DFT results

## phi-AgIn2 in I4/mcm
PBEsol results
remark: not checked against measurements
combined area of the spin-up and spin-down Fermi surfaces: 32.7 Å⁻²
Fermi velocity averaged over the Fermi surface: 12.7 ×10⁵ m/s
density of states at the Fermi level: 0.376 states/(eV atom)

## the reaction SiF3* → SiF2* + F* on Mo(321)
r2SCAN+rVV10//rev-vdW-DF2 results
remark: the same calculation in rev-vdW-DF2 missed its lab check
activation energy (Ea) relative to the adsorbed reactant state: 0.27 eV

## CsCl-type RuAl(110) / 4 atomic planes of hcp Ru(0001) / CsCl-type RuAl(110) junction, bottom-up, matched 5:10:5 in-plane cells, ≤ 3.2% lattice strain, aligned close-packed directions
r2SCAN results
remark: this method missed its lab check; an idealized interface; it has moments that may be an artifact
ideal work of adhesion between the ruthenium layer and the RuAl above it: 4.62 J/m2

## bare Pt(111), O atom (in C5MoO5; bonded to C; O-C 1.16 Å; one of 3 alike) of the adsorbed product of the step Mo(CO)6 → Mo(CO)5* + CO*, coverage 0.94 per nm²
r2SCAN+rVV10 results
remark: the program warned about the relaxation's electronic state; the product may have lower forms
perpendicular height above the outermost heavy atom of the adsorbate-free substrate: 3.1 Å

## bare non-crystalline InGaZnO4, C atom (in C6H15InN; bonded to 2 H, C and In) of reacted (3-dimethylaminopropyl)dimethylindium (split into C6H15InN (on O) and CH3 (on In)), adsorption density 0.86 nm⁻²
PBEsol ΔSCF on r2SCAN+rVV10 geometries results
remark: not checked against measurements; one small patch, and a learned potential made the glass; other products may be lower
core-level C 1s binding-energy shift (relative to C bonded to 2 H, C and In in gaseous InMe2(dmp)): 0.74 eV

## perovskite CaTiO3 with 2 Ta substituting for Ti and 1 Ca vacancy per 8 formula units, most stable configuration found, fully relaxed, P1 symmetry, pseudocubic a ≤ b ≤ c
PBEsol on r2SCAN+rVV10 geometries results
remark: not checked against measurements
average Born effective charge of Ca along the a axis: 2.42 e
mean Born effective charge Z*bb of Ca: 2.42 e
mean Born effective charge Z*cc of Ca: 2.48 e
average Born effective charge of Ta along the a axis: 7.60 e
mean Born effective charge Z*bb of Ta: 7.64 e
mean Born effective charge Z*cc of Ta: 7.81 e

## SiF2CH3(a) → CH3(a) + SiF2(a) at the Si-terminated Mo3Si(110) surface
r2SCAN+rVV10//rev-vdW-DF2 results
remark: not checked against measurements
ΔrE for separately adsorbed species: 0.17 eV

## gas-phase reaction SiBr3CH3 → SiBr2CH2 + HBr
ωB97M(2)//PBE0-D3(BJ) results
enthalpy of reaction at 298 K: 332.8 kJ mol⁻¹

## ZrB2 in P6/mmm, aluminum on the boron site (Al_B)
PBEsol on r2SCAN geometries results
remark: not checked against measurements; may not be converged with the cell's size
solution energy of Al relative to bulk Al and bulk B: 3.48 eV

## an isolated pair of neutral Li and Sr atoms, lowest electronic state found, head-on collision, by centre-of-mass energy
scalar-relativistic ωB97M-V results
remark: not checked against measurements
distance of closest approach at 1 eV: 2.464 Å
distance of closest approach at 3 eV: 1.905 Å
distance of closest approach at 10 eV: 1.384 Å
distance of closest approach at 30 eV: 1.055 Å
distance of closest approach at 100 eV: 0.730 Å
distance of closest approach at 300 eV: 0.4994 Å

## clean GaN(10-10) surface with an adsorbed W_6 cluster, lowest-energy structure found, unreacted with the surface
PBEsol results
remark: the same calculation in r2SCAN+rVV10 missed its lab check; a larger cell may hold a lower, longer shape; rests on an intact structure that is metastable against reacting with the surface
energy cost of splitting off one atom as an isolated adatom: 2.62 eV
fragmentation energy into adsorbed clusters of 4 and 2 atoms: 3.47 eV

## bare Si(100) slab with p(2×2) dimer buckling, surface Si atom (bonded to 3 Si, and to Cl of the adsorbate; 0.4 Å below the adsorbate-free surface's top heavy atom; one of 2 alike) beside intact adsorbed AlMeCl2, adsorption density 0.85 nm⁻²
r2SCAN ΔSCF on r2SCAN+rVV10 geometries results
remark: its lab check passed, but had no case like this; at best metastable, as a reacted form is lower
Si 2p3/2 BE (vs. E_vac of the adsorbate-free surface, one-point calibration to experiment): 105.10 eV
Si 2p3/2 relative binding energy (substrate line set to zero): 0.85 eV
initial-state contribution to the Si 2p3/2 core-level shift relative to the substrate peak: 0.84 eV
final-state contribution to the Si 2p3/2 core-level shift relative to the substrate peak: 0.01 eV

## α-cristobalite SiO2(101) with 4.9 single silanols per nm², Si atom (in Cl2H2NSi; bonded to N and 2 Cl, and to O of the surface) of the adsorbed product of the step O-SiCl3* + NH3 → O-SiCl2(NH2)* + HCl (earlier: SiCl4 binds at O-H and loses Cl as HCl), coverage 0.61 per nm²
PBEsol ΔSCF on r2SCAN+rVV10 geometries results
remark: not checked against measurements; the product may have lower forms
Si 2p3/2 core-level shift with respect to Si bound to 4 Cl atoms in gaseous SiCl4: -1.23 eV

## gas-phase dissociation Si(O)HMe → Si(O)Me + H
CCSD(T)//ωB97X-D3(BJ) results
remark: not checked against measurements
BDE(0 K): 3.59 eV

## polar orthorhombic (Pca21) ZrO2 with Ga on 6.25% of the cation sites and compensating vacancies on 1.56% of the O sites, (111) film at +1% biaxial strain, one quasi-random Zr30Ga2O63 cell
LDA results
remark: not checked against measurements
unit-cell dimension a: 5.223 Å
b lattice parameter: 5.020 Å
unit-cell parameter c: 5.035 Å

## Yb-substituted polar orthorhombic HfO2 with Yb on 6.25% of cation sites and 1.56% of the O sites vacant to compensate it, zero external stress, one special quasi-random Hf30Yb2O63 cell, domain-wall-free switching with interchange of the spacer and polar layers
PBEsol results
remark: not checked against measurements
reaction energy of polarization switching, E_final − E_initial, without dopant rearrangement: 14.8 meV per formula unit
Ps along c (ΔP/2): 49.7 μC cm⁻²

## one Cr atom on free-standing pristine monolayer 1H-WS2, at the transition state for passing through
r2SCAN+rVV10 results
sheet distortion energy (E_dist): 5.26 eV

## the gas-phase dissociative ionization e⁻ + PH(NH2) → P(NH2) + H⁺ + 2 e⁻
PBE0-D3(BJ)//ωB97X-D3(BJ) results
remark: not checked against measurements; a structure keeps a stray imaginary mode; a ground state's spin is unsure
thermodynamic threshold energy at 0 K: 16.79 eV

## amorphous InGaZnO_x (In/Ga/Zn molar ratio 1/3/6), O atom (bonded to 1 In, 1 Ga and 1 Zn at 1.85 to 2.12 Å), quenched, defect-free, sample ID 3
LAK on r2SCAN geometries results
remark: such values missed their lab check; a learned potential made the glass
nuclear quadrupole coupling constant C_Q of ¹⁷O: 5.27 MHz

## elementary step MoOCl2* + * → MoOCl* + Cl* on tetragonal MoSi2(112) with Si termination
harmonic transition-state theory on optB88-vdW//rev-vdW-DF2 results
remark: the same calculation in rev-vdW-DF2 missed its lab check on barriers
log10 of the forward rate constant in s⁻¹ at 200 °C: 11.6
log10 of the forward rate constant in s⁻¹ at 300 °C: 11.8
log10 of the forward rate constant in s⁻¹ at 400 °C: 12.0
log10 of the site-normalized backward rate constant in s⁻¹ at unit coverages, 300 °C: 4.6

## intermediate in the aqueous oxidation of the Si-Si bond of SiH2(OH)-Si(SiH3)3 (a cluster model of silicon) by HO2⁻, 3 further explicit waters, etchant at 1 mol/L, multistep oxidation; at this point: adduct
ωB97M-V/SMD//B3LYP-D4 results
Wiberg index of the scissile Si–Si bond to the leaving group: 0.87
intrinsic atomic orbital partial charge on the central silicon atom: 0.94 e
IAO atomic charge on the departing Si atom: -0.25 e

## wurtzite ZnO, zinc vacancy (V_Zn), charge -1, spin 1/2, about Cs symmetry, nucleus: Zn with 4 O at 1.96 to 1.98 Å, 3.56 Å from the atom with the most spin
DD-PBE0 on HSE06 geometries results
remark: the isotropic part lacks core polarization
⁶⁷Zn isotropic hyperfine interaction A_iso: -1.90 MHz
axial component (A∥ − A_iso)/2 of the ⁶⁷Zn hyperfine tensor: -0.11 MHz

## gas-phase dissociative ionization e⁻ + GaMe(OH2) → GaMe + H2O⁺ + 2 e⁻
ωB97M-V//ωB97X-D3(BJ) results
remark: not checked against measurements
thermodynamic threshold energy at 0 K: 12.68 eV

## Ru in P6_3/mmc, (0 1 -1 12) surface plane, stepped surface with (0001) terraces, unreconstructed
RPBE on rescaled PBEsol geometries results
remark: not checked against measurements
WF: 4.63 eV